First-principles data

zinc-blende boron nitride, H-for-N substitution (H_{N}), neutral, H relaxed off-center, defect concentration 1 × 10²⁰ cm⁻³, 300 K, RTA / HSE06 (partly with r²SCAN force constants) + T-matrix and Boltzmann transport (remark: the same calculation in r2SCAN missed its lab check; from a small supercell, whose images affect the defect strongly; rough, as a distortion around the defect is nearly unstable) / phonon frequency at 50% thermal conductivity accumulation 5.8 THz / phonon mean free path at 50% cumulative thermal conductivity 410 nm
4H-silicon carbide, Zn at an interstitial site (Znᵢ), 4H, charge state 0, Nd = 1×10²⁰ cm⁻³, 300 K, single-mode relaxation-time approximation / r²SCAN + T-matrix and Boltzmann transport (remark: this method missed its lab check) / phonon frequency at 50% thermal conductivity accumulation 2.4 THz / phonon mean free path at 50% cumulative thermal conductivity 770 nm
argutite (germania), Mg at an interstitial site (Mgᵢ), BTE-RTA, T = 300 K, q = +2, n_def = 1e20 cm⁻³, carrier-phonon scattering not included / HSE06 (partly with r²SCAN force constants) + T-matrix and Boltzmann transport (remark: the same calculation in r2SCAN missed its lab check on dopants that give free carriers; the defect's scattering is probably a little low) / phonon frequency at 50% thermal conductivity accumulation 3.5 THz / phonon mean free path at 50% cumulative thermal conductivity 55 nm
zinc-blende indium(III) arsenide, Gd-for-In substitution (Gd_{In}), charge state 0, defect concentration 1×10²⁰ cm⁻³, T = 300 K, within the RTA / r²SCAN + T-matrix and Boltzmann transport (remark: this method missed its lab check; the host's gap nearly or wholly closes in this functional) / phonon frequency at 50% thermal conductivity accumulation 0.92 THz / phonon mean free path at 50% cumulative thermal conductivity 220 nm
wurtzite ZnO (P63mc), N on O's site, charge +1, 2 unpaired electrons, no free-carrier scattering, 1e20 defects/cm³, 300 K, relaxation-time approximation / PBEsol (partly with r²SCAN force constants) + T-matrix and Boltzmann transport (remark: the same calculation in r2SCAN missed its lab check on dopants that give free carriers; the defect's scattering is probably a little low; leaves out scattering by the defect's spin or reorientation; from a small supercell, whose images affect the defect strongly; sensitive to a small gap between the defect's levels) / phonon frequency at 50% thermal conductivity accumulation 1.9 THz / phonon mean free path at 50% cumulative thermal conductivity 100 nm
rutile SnO2 (P42/mnm), interstitial Cu, charge +2, 1 unpaired electron, no free-carrier scattering, 1e20 defects/cm³, 300 K, relaxation-time approximation / PBEsol (partly with r²SCAN force constants) + T-matrix and Boltzmann transport (remark: the same calculation in r2SCAN missed its lab check on dopants that give free carriers; the defect's scattering is probably a little low; leaves out scattering by the defect's spin or reorientation) / phonon frequency at 50% thermal conductivity accumulation 2.6 THz / phonon mean free path at 50% cumulative thermal conductivity 48 nm
cubic zinc telluride (ZnTe) (F-43m, cubic), As-for-Te substitution (As_{Te}), BTE-RTA, T = 300 K, q = -1, n_def = 1e20 cm⁻³, carrier-phonon scattering not included / PBEsol (partly with r²SCAN force constants) + T-matrix and Boltzmann transport (remark: the same calculation in r2SCAN missed its lab check on dopants that give free carriers; the defect's scattering is probably a little low) / phonon frequency at 50% thermal conductivity accumulation 0.90 THz / phonon mean free path at 50% cumulative thermal conductivity 560 nm
ZB indium(III) phosphide, C at an interstitial site (Cᵢ), RTA at 300 K, 1×10^20 uncharged defects per cm³, each with 2 unpaired electrons / r²SCAN + T-matrix and Boltzmann transport (remark: this method missed its lab check; leaves out scattering by the defect's spin or reorientation; rough, as an atom is too loosely held to be harmonic) / phonon frequency at 50% thermal conductivity accumulation 1.1 THz / phonon mean free path at 50% cumulative thermal conductivity 200 nm
diamond-cubic germanium, substitutional Ta (Ta_{Ge}), RTA at 300 K, 1×10²⁰ cm⁻³ defects in the +1 charge state, Ta displaced on relaxation into an interstitial–vacancy-like pair, without phonon–carrier scattering / HSE06 (partly with r²SCAN force constants) + T-matrix and Boltzmann transport (remark: the same calculation in r2SCAN missed its lab check on dopants that give free carriers; from a small supercell, whose images affect the defect strongly) / phonon frequency at 50% thermal conductivity accumulation 0.82 THz / phonon mean free path at 50% cumulative thermal conductivity 1500 nm